{"formula": "pre-reactive complex for gas-phase ligand exchange between Rh(CH3)2Cl and Al(CH3)3 to form Rh(CH3)3 and Al(CH3)2Cl", "case": "singlet state", "xc": "ωB97X-D3(BJ)", "length of the Rh–Cl bond that is cleaved in the reaction [Å]": 2.28, "Mayer bond order of the Rh–Cl bond broken in the reaction": 0.76, "length of the Al–C bond that is cleaved in the reaction [Å]": 2.01, "Mayer bond order of the Al–C bond broken in the reaction": 0.87, "separation of the rhodium and carbon atoms between which the reaction forms a bond [Å]": 2.56, "Mayer bond order of the Rh–C bond formed in the reaction": 0.20}
{"formula": "precursor complex for the gas-phase RhCl(CO)2 + SiHCl → Rh(SiHCl2)(CO)2 insertion", "case": "singlet state", "xc": "ωB97X-D3(BJ)", "length of the Rh–Cl bond that is cleaved in the reaction [Å]": 2.37, "Mayer bond order of the Rh–Cl bond broken in the reaction": 0.44, "separation of the rhodium and silicon atoms between which the reaction forms a bond [Å]": 2.79, "Mayer bond order of the Rh–Si bond formed in the reaction": 0.27, "separation of the silicon and chlorine atoms between which the reaction forms a bond [Å]": 2.24, "Mayer bond order of the Si–Cl bond formed in the reaction": 0.80}
{"formula": "saddle point for the gas-phase RhCl3 + GeH4 → RhHCl2 + GeH3Cl ligand-exchange reaction", "case": "S = 0 pathway, step 1 of 2", "xc": "ωB97X-D3(BJ)", "length of the Rh–Cl bond that is cleaved in the reaction [Å]": 2.22, "Mayer bond order of the Rh–Cl bond broken in the reaction": 0.98, "length of the Ge–H bond that is cleaved in the reaction [Å]": 1.74, "Mayer bond order of the Ge–H bond broken in the reaction": 0.34, "separation of the rhodium and hydrogen atoms between which the reaction forms a bond [Å]": 1.59, "Mayer bond order of the Rh–H bond formed in the reaction": 0.61}
{"formula": "the reactant complex of the gas-phase ligand exchange RhCl3 + Si(CH3)3(N(CH3)2) → Rh(N(CH3)2)Cl2 + SiCl(CH3)3", "case": "singlet", "xc": "ωB97X-D3(BJ)", "length of the Rh–Cl bond that is cleaved in the reaction [Å]": 2.31, "Mayer bond order of the Rh–Cl bond broken in the reaction": 0.87, "length of the Si–N bond that is cleaved in the reaction [Å]": 1.83, "Mayer bond order of the Si–N bond broken in the reaction": 0.77, "separation of the rhodium and nitrogen atoms between which the reaction forms a bond [Å]": 2.01, "Mayer bond order of the Rh–N bond formed in the reaction": 0.71}